With DFT (PBEsol), we obtain for the orthorhombic BeGeN2 (100) surface in Pna2_1 (12.9 Å film) an electron affinity χ of 4.15 eV. With hybrid DFT (HSE06), we obtain for the (010) surface of HfZr3N2 in Amm2 (15.2 Å film) a mean density of states in a window of roughly ±0.2 eV centred on EF of 0.428 states/eV per atom. Calculations on the trigonal Mg6Ir2Ag (11-20) surface in P-3m1 (9.1 Å film) with DFT (r2SCAN) yield a γ_surf of 1.11 J/m². With hybrid DFT (HSE06), we obtain for the orthorhombic VCoNi2Si5 (010) surface in Imm2 (3.8 Å film) a computed band gap of 0.25 eV. Calculations on tetragonal SrY4Rh5 in P4/mmm with DFT (PBEsol) yield a mean atomic volume of 20.0 Å³ per atom. Calculations on zirconium incorporated on the lanthanum sublattice in tetragonal Ba3Mg4La in P4/mmm (1 in 4) with BLYP yield a mean density of states in a window of roughly ±0.4 eV centred on EF of 0.958 states/eV per atom. With DFT (r2SCAN), we obtain for cubic CuBC4N4 in P-43m a computed width of the largest electronic gap close to EF of 3.456 eV and a computed energy of the lowest unoccupied state relative to the highest occupied state of 3.456 eV. Calculations on trigonal AgAu5Zn3Ga6 in P31m (middle pair) with DFT (r2SCAN) yield a mean density of states in a window of roughly ±0.4 eV centred on EF of 0.346 states/eV per atom. With PET-MAD-S 1.6 (machine-learned potential), we obtain for the monoclinic Sc2VC2 (010) surface in C2/c (9.7 Å film) a γ_surf of 2.21 J/m². Calculations on the monoclinic Pt2Pd2Ni5 (100) surface in C2/m (10.4 Å film) with hybrid DFT (HSE06) yield a mean density of states in a window of roughly ±0.2 eV centred on EF of 0.294 states/eV per atom, a spin polarization ratio near the Fermi energy of -31.09 % and a maximum local spin moment of 1.307 μ_B. With DFT (PBEsol), we obtain for the (11-20) surface of Pb2SnSTe2 in P-3m1 (6.6 Å film) a γ_surf of 0.52 J/m². With optB86b-vdW, we obtain for Cd substituting for Al in FeAl in Pm-3m (1 in 16) a mean density of states in a window of roughly ±0.4 eV centred on EF of 1.175 states/eV per atom, a spin polarization ratio near the Fermi energy of -51.65 %, a net spin magnetisation per cell of 11.16 μ_B and a maximum local spin moment of 1.246 μ_B. With DFT (r2SCAN), we obtain for a neutral tantalum vacancy defect (next to 14 Ta) in rhombohedral Ta7Mo in R-3m (32-atom cell, Mo-rich) an E_form of 3.60 eV. Calculations on an atomically thin sheet of monoclinic VPt2SSe5 in Cm (1 layer) with DFT-LDA (remark: doubtful: it includes the strain energy of another functional's geometry) yield an E_form of -0.38 eV atom⁻¹. With hybrid DFT (HSE06), we obtain for rhombohedral LaYS2 in R-3m (remark: doubtful: it includes the strain energy of another functional's geometry) an E_form of -2.29 eV atom⁻¹. Calculations on monoclinic TiNbO4 in Cm with HSE12 (remark: doubtful: the run may have ended in a false, metastable or unconverged electronic or spin state) yield a mean density of states in a window of roughly ±0.4 eV centred on EF of 0.249 states/eV per atom. With DFT (PBEsol), we obtain for a (0001)-oriented film of Pt3Au2 (about 12 Å thick ({111} on the underlying cubic axes), with Pd for the outermost Pt) (remark: doubtful) a work function φ of 5.43 eV. With DFT (PBEsol), we obtain for the orthorhombic SnGe3 (010) surface in Imm2 (6.8 Å film, hydrogen-capped) a work function φ of 4.38 eV. Calculations on ruthenium incorporated on the nickel sublattice (site 1 of 2) in tetragonal La4Ni3O8 in I4/mmm (1 in 6) with DFT (r2SCAN) yield a mean density of states in a window of roughly ±0.4 eV centred on EF of 0.185 states/eV per atom, a spin polarization ratio near the Fermi energy of -54.25 %, a net spin magnetisation per cell of 6.443 μ_B and a maximum local spin moment of 1.153 μ_B. With HSE03, we obtain for the orthorhombic Cu5Sn (100) surface in Cmmm (3.8 Å film) a work function φ of 4.18 eV. With DFT-LDA, we obtain for a neutral zinc vacancy defect (site 2 of 2) in tetragonal MnNiZn6 in P4/mmm (32-atom cell) a mean density of states in a window of roughly ±0.4 eV centred on EF of 0.447 states/eV per atom, a spin polarization ratio near the Fermi energy of -15.51 %, a net spin magnetisation per cell of 11.59 μ_B and a maximum local spin moment of 2.992 μ_B. With DFT (r2SCAN), we obtain for a neutral gallium antisite on the germanium site (site 2 of 3) in tetragonal La2Zn3GaGe4 in P-4m2 (30-atom cell) an average outward displacement of the defect's nearest neighbors of -0.012 Å and a largest displacement of a host atom of 0.057 Å. With PET-OMat-S (machine-learned potential), we obtain for the tetragonal Cd5Se4Te (100) surface in I-4 (19.5 Å film) a γ_surf of 0.49 J/m². With hybrid DFT (HSE06), we obtain for a neutral La interstitial in La3W2N6 in I4/mmm (33-atom cell) a mean density of states in a window of roughly ±0.4 eV centred on EF of 0.258 states/eV per atom.